{"compound": "C4H6O2", "space_group": "P21/c", "system": "at 1.5 GPa", "method": "HSE06+D3", "d_max from C to its first coordination shell [Å]": 1.499, "relative volume change [%]": -9.251}
{"compound": "C3S8", "space_group": "P-1", "method": "r2SCAN+D3(BJ)", "d_max from C to its first coordination shell [Å]": 1.734}
{"compound": "C8H6Se2", "space_group": "P2_1/c", "system": "at 3 GPa", "method": "r2SCAN+D3(BJ)", "d_max from C to its first coordination shell [Å]": 1.425, "relative volume change [%]": -14.12}
{"compound": "C6H4ClNO2", "space_group": "P-1", "system": "at 3 GPa", "method": "HSE06+D3", "d_max from C to its first coordination shell [Å]": 1.466, "relative volume change [%]": -14.08}
{"compound": "C32H16O6", "space_group": "P2_1/c", "method": "r2SCAN+D3(BJ)", "d_max from C to its first coordination shell [Å]": 1.476}
{"compound": "Ge3Si2C", "space_group": "Cm", "system": "(001) in-plane biaxial strain of +2%", "method": "r²SCAN", "d_max from C to its first coordination shell [Å]": 2.090, "strain perpendicular to the (001) plane [%]": -1.081}
{"compound": "C3H5NTe2", "space_group": "P-1", "system": "at 2 GPa", "method": "HSE06+D3", "d_max from C to its first coordination shell [Å]": 1.303, "relative volume change [%]": -16.09}
{"compound": "C8H9NSe", "space_group": "P-1", "system": "at 1 GPa", "method": "r2SCAN+D3(BJ)", "d_max from C to its first coordination shell [Å]": 1.496, "relative volume change [%]": -8.063}